DFT results

At the B3LYP-D4/C-PCM with no outer waters level, [Zn(C3H2O4)(H2O)4] in water (octahedral, singlet, ligand bound by 2 carboxyl O; ligand, in any protonation state: malonate) shows a largest harmonic wavenumber of 3830 cm-1.